Within PBEsol, CuAl2-type Ta2Ni [I4/mcm] is found to have a ρ(300 K) of 46.2 micro-ohm cm.
Within PET-OMAD-S (machine-learned potential), cubic zinc sulfide is found to have a κl,avg (300 K) of 46.62 W/(m·K) and an average κL at room temperature (isotopically pure) of 54.59 W/(m·K). Experiment gives it a thermal conductivity of 0.27 W/(cm K), or 27 W/(m K) (cubic, 300 K).
Within HSE06@PBE, beryllium fluoride [P6222] is found to have a calculated lowest direct band-gap energy E_dir of 10.47 eV.
Within r2SCAN+SOC, TiTaNb2N4 [P4mm] (in the unit cell of HfTaNb2N4) is found to have a density of electronic states g(E) within roughly 0.2 eV on either side of the Fermi level of 0.456 states/eV per atom.
WIr2Al [P4/mmm] was studied in PET-MAD-S 1.6 (machine-learned potential), where its elastic stiffness coefficient c44 equals 169.2 GPa, its ν (Hill average) equals 0.239, its speed of sound (longitudinal, polycrystalline) equals 5.008 km s⁻¹, its transverse sound velocity vt of the polycrystalline aggregate equals 2.934 km s⁻¹ and its θD from elastic constants equals 399.6 K.
Sr4TeS3 [Pm-3m] was studied in PBEsol, where its electron effective mass equals 0.37 m_e.
Within LDA, LaIn3 [Pm-3m] (remark: doubtful) is found to have a mean carrier speed at the Fermi energy of 5.833 10⁵ m/s.
Within r²SCAN, SrMg2Sb2 [P-3m1] (+2% biaxial strain parallel to (0001), zero out-of-plane strain) is found to have a strain energy of 7.666 meV atom⁻¹ and an average in-plane stress (σxx + σyy)/2 (tensile > 0) of 1.968 GPa.
Within PBEsol, ordered Rb0.5K0.5F [P4/mmm] is found to have a ρ_calc of 3.306 g/cm³, a mean nearest-neighbour (NN) spacing of 2.732 Å, an average distance between K and its 6 nearest neighbours of 2.733 Å and an average distance between Rb and its 6 nearest neighbours of 2.733 Å.
D022 VAl3 [I4/mmm] (at 6 GPa) was studied in r²SCAN, where its ΔV/V equals -4.093 %.
rocksalt calcium selenide [Fm-3m] was studied in revPBE+D3(BJ), where its mh* (harmonic average over directions) equals 0.396 m_e.
body-centered cubic rubidium was studied in PBEsol, where its density of electronic states g(E) within roughly 0.4 eV on either side of the Fermi level equals 0.904 states/eV per atom.
Within mBJ, fluorite ceria (remark: doubtful) is found to have an electron effective mass of 4.24 m_e.
Within PBEsol, base-centered orthorhombic (BCO) nitinol is found to have a dimensionless electron–phonon coupling λel-ph of 0.233 and a mean free path of electrons at room temperature of 7.290 nm.
yttrium hexaboride [Pm-3m] (5 GPa) was studied in r²SCAN, where its average volume per atom equals 9.5 Å^3/atom.
ordered Ta0.5Nb0.5 [Pm-3m] was studied in PBEsol, where its ρ_calc equals 12.93 g/cm³, its mean nearest-neighbour (NN) spacing equals 2.837 Å, its average distance between Nb and its 8 nearest neighbours equals 2.837 Å and its average distance between Ta and its 8 nearest neighbours equals 2.837 Å.